First-principles data

Task: estimate the r²SCAN+rVV10 result for C10H6Br4Cl2HgN2 [P-4b2].
Answer: electron density of states mass 2.1 m_e, effective density of conduction states at 300 K 7.4e+19 per cm³, distance to the next conduction band 0.04 eV, hole mass 7.1 m_e, hole density of states mass 10 m_e and effective density of valence states at 300 K 8.3e+20 per cm³

Task: estimate the r²SCAN result for BaSn2O3 [C2/c, No. 15].
Answer: electron density of states mass 2.6 m_e, effective density of conduction states at 300 K 1e+20 per cm³, distance to the next conduction band 0.80 eV, hole mass 0.76 m_e, hole density of states mass 1.9 m_e and effective density of valence states at 300 K 6.5e+19 per cm³